rVV10 gives C₁₂H₁₄N₄O₂ [P2₁/c] (pressurized to 3 GPa) a me* of 2.03 m_0.

PBEsol predicts that BaRhO6I [P312] (at 15 GPa) (remark: doubtful: two programs disagree under PBEsol) has a me* of 1.43 m_0.

r²SCAN-L predicts that Zn₂PbCs₂S₄ [C2/m] (+0.8% isotropic strain within the (001) plane) has a me* of 0.53 m_0.

r²SCAN+SOC predicts that ThRhAs [F-43m] (on the lattice of ThRhSb) (remark: doubtful: the gap is so narrow that the bands may be inverted) has a me* of 0.06 m_0.

PBEsol gives Cs2PtBi2 [Cmcm] a me* of 0.18 m_0.

SG4 gives Al₂NaAgTe₄ [I4̄] a me* of 0.15 m_0.

HSE06 gives Zn₂KI₅ [C2] a me* of 0.36 m_0.

r2SCAN gives BaOCl [C2/m] a me* of 0.82 m_0.